compound; space group; theory; result
ZnMoO4; P2/c; r2SCAN; "Mo NQCC (absolute value) 5.38 MHz; highest zero-field quadrupole resonance frequency of the Mo nuclei 1.47 MHz"
TiZr4SiSb2; No. 140; r2SCAN; "Sb NQCC (absolute value) 125 MHz; highest zero-field quadrupole resonance frequency of the Sb nuclei 33.4 MHz"
HfCuCsTe2Se; No. 11; r2SCAN+rVV10; "Cu NQCC (absolute value) 10.5 MHz; highest zero-field quadrupole resonance frequency of the Cu nuclei 5.28 MHz; EFG tensor eigenvalue V_zz for Hf -9.42 ×10²¹ V/m²; Hf quadrupolar asymmetry parameter η_Q 0.27; Hf NQCC (absolute value) 768 MHz; highest zero-field quadrupole resonance frequency of the Hf nuclei 163 MHz"
La2MgSn8; P4/mmm; r2SCAN; "Mg NQCC (absolute value) 0.758 MHz; highest zero-field quadrupole resonance frequency of the Mg nuclei 0.227 MHz"
EuHI; P4/nmm; r2SCAN+rVV10; "H NQCC (absolute value) 0.0041 MHz; highest zero-field quadrupole resonance frequency of the H nuclei 0.003 MHz; EFG tensor eigenvalue V_zz for I -1.10 ×10²¹ V/m²; I quadrupolar asymmetry parameter η_Q 0.00; I NQCC (absolute value) 18.3 MHz; highest zero-field quadrupole resonance frequency of the I nuclei 5.48 MHz"
IrCoBaP2; No. 119; r2SCAN; "Co NQCC (absolute value) 40.1 MHz; highest zero-field quadrupole resonance frequency of the Co nuclei 8.60 MHz; EFG tensor eigenvalue V_zz for P -2.38 ×10²¹ V/m²; P quadrupolar asymmetry parameter η_Q 0.39"
In5Co2Zr2Hf2; No. 10; r2SCAN; "Zr NQCC (absolute value) 25.6 MHz; highest zero-field quadrupole resonance frequency of the Zr nuclei 6.78 MHz; EFG tensor eigenvalue V_zz for Co 7.59 ×10²¹ V/m²; Co quadrupolar asymmetry parameter η_Q 0.52; Co NQCC (absolute value) 77.1 MHz; highest zero-field quadrupole resonance frequency of the Co nuclei 16.1 MHz"
SrNi2B2; Cmcm; r2SCAN; "Ni NQCC (absolute value) 14.9 MHz; highest zero-field quadrupole resonance frequency of the Ni nuclei 7.97 MHz; EFG tensor eigenvalue V_zz for B 1.83 ×10²¹ V/m²; B quadrupolar asymmetry parameter η_Q 0.15; B NQCC (absolute value) 1.80 MHz; highest zero-field quadrupole resonance frequency of the B nuclei 0.903 MHz"
CaAgTlF6; No. 102; r2SCAN; "Ca NQCC (absolute value) 1.90 MHz; highest zero-field quadrupole resonance frequency of the Ca nuclei 0.405 MHz"
InZnLaS3; No. 62; r2SCAN; "Zn NQCC (absolute value) 12.8 MHz; highest zero-field quadrupole resonance frequency of the Zn nuclei 3.51 MHz; EFG tensor eigenvalue V_zz for In -2.57 ×10²¹ V/m²; In quadrupolar asymmetry parameter η_Q 0.10; In NQCC (absolute value) 48.0 MHz; highest zero-field quadrupole resonance frequency of the In nuclei 7.99 MHz"
K2C3O3N3H; Cmcm; r2SCAN; "H NQCC (absolute value) 0.206 MHz; highest zero-field quadrupole resonance frequency of the H nuclei 0.164 MHz"
C10H10BaO8S2; No. 15; r2SCAN+rVV10; "S NQCC (absolute value) 2.50 MHz; highest zero-field quadrupole resonance frequency of the S nuclei 1.31 MHz"
NbHfCe2N5; No. 36; r2SCAN; "Nb NQCC (absolute value) 44.6 MHz; highest zero-field quadrupole resonance frequency of the Nb nuclei 7.30 MHz"
SrLa4ON4; I4/m; r2SCAN; "La NQCC (absolute value) 47.2 MHz; highest zero-field quadrupole resonance frequency of the La nuclei 9.79 MHz; EFG tensor eigenvalue V_zz for O 0.29 ×10²¹ V/m²; O quadrupolar asymmetry parameter η_Q 0.00; O NQCC (absolute value) 0.176 MHz; highest zero-field quadrupole resonance frequency of the O nuclei 0.053 MHz"
Ba2Pd4Ge3Sb; P-4m2; r2SCAN; "Sb NQCC (absolute value) 281 MHz; highest zero-field quadrupole resonance frequency of the Sb nuclei 84.3 MHz"
ZrZn2Sn; P4/mmm; r2SCAN; "Zn NQCC (absolute value) 14.5 MHz; highest zero-field quadrupole resonance frequency of the Zn nuclei 4.03 MHz; EFG tensor eigenvalue V_zz for Sn 19.1 ×10²¹ V/m²; Sn quadrupolar asymmetry parameter η_Q 0.00"
Al2GaIr2NiZr3; No. 38; r2SCAN; "Ga NQCC (absolute value) 11.4 MHz; highest zero-field quadrupole resonance frequency of the Ga nuclei 6.25 MHz; EFG tensor eigenvalue V_zz for Al 0.83 ×10²¹ V/m²; Al quadrupolar asymmetry parameter η_Q 0.83; Al NQCC (absolute value) 2.95 MHz; highest zero-field quadrupole resonance frequency of the Al nuclei 0.801 MHz"
In2Ir4BaGe4; No. 121; r2SCAN; "In NQCC (absolute value) 416 MHz; highest zero-field quadrupole resonance frequency of the In nuclei 68.0 MHz; EFG tensor eigenvalue V_zz for Ge -18.4 ×10²¹ V/m²; Ge quadrupolar asymmetry parameter η_Q 0.19; Ge NQCC (absolute value) 87.0 MHz; highest zero-field quadrupole resonance frequency of the Ge nuclei 14.5 MHz"
NiCoTh2Si4; No. 38; r2SCAN; "Ni NQCC (absolute value) 0.291 MHz; highest zero-field quadrupole resonance frequency of the Ni nuclei 0.149 MHz"
BaIn4Ga2; Cmmm; r2SCAN; "Ga NQCC (absolute value) 4.20 MHz; highest zero-field quadrupole resonance frequency of the Ga nuclei 2.31 MHz"
C30H28N6NiO4S2; P-1; r2SCAN+rVV10; "S NQCC (absolute value) 30.8 MHz; highest zero-field quadrupole resonance frequency of the S nuclei 15.8 MHz"
Al3LiCs2F12; No. 166; r2SCAN; "Li NQCC (absolute value) 0.012 MHz; highest zero-field quadrupole resonance frequency of the Li nuclei 0.006 MHz; EFG tensor eigenvalue V_zz for Al -2.94 ×10²¹ V/m²; Al quadrupolar asymmetry parameter η_Q 0.05; Al NQCC (absolute value) 10.4 MHz; highest zero-field quadrupole resonance frequency of the Al nuclei 3.12 MHz"
GaPd8Nb2; No. 71; r2SCAN; "Ga NQCC (absolute value) 22.0 MHz; highest zero-field quadrupole resonance frequency of the Ga nuclei 12.3 MHz"
Sn2ZnPdSr; No. 129; r2SCAN; "Pd NQCC (absolute value) 52.6 MHz; highest zero-field quadrupole resonance frequency of the Pd nuclei 15.8 MHz; EFG tensor eigenvalue V_zz for Zn -2.82 ×10²¹ V/m²; Zn quadrupolar asymmetry parameter η_Q 0.00; Zn NQCC (absolute value) 8.31 MHz; highest zero-field quadrupole resonance frequency of the Zn nuclei 2.49 MHz"